hybrid DFT (HSE06) predicts that orthorhombic ZrLuSi2 in Amm2, no. 38 (remark: doubtful: differences from other cells or methods may come from unequal k-meshes, smearings or other settings) has a density of states within about 0.2 eV of the Fermi level of 0.328 states/eV per atom.
rev-vdW-DF2 predicts that sudovikovite (PtSe2) ((0001)-plane biaxial strain: +2.25%) has a density of states within about 0.2 eV of the Fermi level of 0.290 states/eV per atom, a mean Fermi velocity of 4.566 10⁵ m/s, an energy relative to the unstrained cell of 11.17 meV/atom and a mean in-plane stress, positive in tension of 3.842 GPa.
optB86b-vdW predicts that orthorhombic NiSi in Pmmn, no. 59 has a density of states within about 0.2 eV of the Fermi level of 0.288 states/eV per atom and a mean Fermi velocity of 5.872 10⁵ m/s.
DFT-PBEsol predicts that orthorhombic Co2FeTi2 in Immm, no. 71 (uniaxially strained by +2% along [001]) has a density of states within about 0.2 eV of the Fermi level of 1.273 states/eV per atom, a spin polarisation near the Fermi level of -16.22 %, a largest spin moment on one atom of 1.558 μB, an energy relative to the unstrained cell of 2.165 meV/atom and a uniaxial stress, positive in tension of 2.752 GPa.
DFT (r2SCAN) gives orthorhombic SnCd2S3 in Immm, no. 71 a density of states within about 0.2 eV of the Fermi level of 0.088 states/eV per atom.
OFR2 predicts that hexagonal AuCu7 in P-6m2, no. 187 has a density of states within about 0.2 eV of the Fermi level of 0.345 states/eV per atom.
DFT-PBEsol gives tetragonal Cu2CoAl2 in I4/mmm, no. 139 a density of states within about 0.2 eV of the Fermi level of 0.345 states/eV per atom, a spin polarisation near the Fermi level of 9.58 % and a largest spin moment on one atom of 0.396 μB.
DFT-PBEsol predicts that VSi4C5 in R3m has a density of states within about 0.2 eV of the Fermi level of 0.236 states/eV per atom, a spin polarisation near the Fermi level of -25.79 % and a largest spin moment on one atom of 0.366 μB.